Computed values

HSE12s run on (110) cubic CaLaCuGa surface [F4̄3m, no. 216], film thickness 12.8 Å finished: work function Φ = 3.10 eV
r2SCAN run on (100) orthorhombic V₃C surface [Pnma, no. 62], film thickness 8.2 Å finished: work function Φ = 3.65 eV
r2SCAN run on (100) orthorhombic LaBi₂Sb₂ surface [Cmcm, no. 63], film thickness 6.7 Å finished: work function Φ = 3.99 eV
PBEsol run on HfIn₂, thin film exposing the (010) face, around 14 angstroms thick, outermost indium swapped out for aluminum finished: work function Φ = 4.04 eV
HSE06 run on DyTiGe, thin film exposing the (001) face, around 8 angstroms thick, outermost dysprosium swapped out for scandium (remark: doubtful) finished: work function Φ = 2.97 eV
r²SCAN+D3(BJ) run on Ni5SiSe2 [I4/mmm], sheet, 1 layer finished: work function Φ = 4.74 eV
r2SCAN run on RuRh2Pt [I4/mmm], (100) surface, 5.7 Å film finished: work function Φ = 5.03 eV
PBEsol run on (0001) hexagonal VIr₃ surface [P6₃/mmc, no. 194], film thickness 8.6 Å finished: work function Φ = 5.51 eV
MGGAC run on (0001) hexagonal dihafnium selenide surface [P6₃/mmc, no. 194], film thickness 12.2 Å finished: work function Φ = 4.22 eV
r²SCAN+rVV10 run on Ti3V2C5 [C2/m], (010) surface, 8.4 Å film finished: work function Φ = 4.23 eV
r²SCAN+D3(BJ)-ATM run on (010) monoclinic Ba₃LaO₄ surface [C2/m, no. 12], film thickness 5.7 Å finished: work function Φ = 2.34 eV
PBEsol run on (112̄0) rhombohedral CuGePSe surface [R3m, no. 160], film thickness 17.3 Å finished: work function Φ = 4.88 eV
HSEsol run on (110) orthorhombic MnGaB surface [Cmmm, no. 65], film thickness 5.5 Å (remark: doubtful: the cells may be in different spin or electronic states, so their differences needn't come from the stated change) finished: work function Φ = 4.61 eV
r²SCAN+D3(BJ) run on (010) monoclinic Ba₆O₅F surface [C2/m, no. 12], film thickness 17.4 Å finished: work function Φ = 2.44 eV
r²SCAN+rVV10 run on Hf2S3Se, neutral S vacancy (site 3 of 6) in a sheet, 36-atom cell finished: work function Φ = 4.80 eV
PBEsol run on CaSc2Pd2 [P4/mbm], (100) surface, 7.8 Å film finished: work function Φ = 3.57 eV